{"compound": "YCu4Al2", "space_group": "I4/mmm, No. 139", "method": "HSE06 hybrid DFT", "calculated bandgap [eV]": 0.00}